## ScInN2 (Pmmn), -2% uniaxial strain along [001]
PET-OMAD-S (machine-learned potential) results
mean atomic volume: 12 Å3/atom

## B₃N₂P (I4̄m2, no. 119)
GGA-PBEsol results
mean atomic volume: 8 Å3/atom

## RhCo3Al4 (P4/mmm)
mBEEF results
mean atomic volume: 12 Å3/atom

## Ca₂C₃ (C2/m, no. 12)
r2SCAN+rVV10 results
mean atomic volume: 14 Å3/atom

## ScZrTi₂Bi₂ (I4mm, no. 107)
MACE-MPA-0 (machine-learned potential) results
mean atomic volume: 22 Å3/atom

## Cd2SnSiAs4 (I-42m), +3.6% uniaxial strain along [100]
HSE12s results
mean atomic volume: 26 Å3/atom

## SrCaAuP (F-43m)
BEEF-vdW results
mean atomic volume: 26 Å3/atom

## Ga₄N₃As (Pmm2, no. 25)
DFT-LDA results
mean atomic volume: 13 Å3/atom

## YTi₂Mn₃ (P4/mmm, no. 123)
mBEEF results
remark: doubtful: the cell isn't fully relaxed
mean atomic volume: 18 Å3/atom

## Cs₃Ag₂Cl (P4/mmm, no. 123)
rev-vdW-DF2 results
mean atomic volume: 41 Å3/atom

## ZrVGe (P4/nmm, no. 129)
optPBE-vdW results
mean atomic volume: 17 Å3/atom

## LiTaRuGe (F-43m)
PET-MAD-S 1.6+D3(BJ) (machine-learned potential) results
mean atomic volume: 14 Å3/atom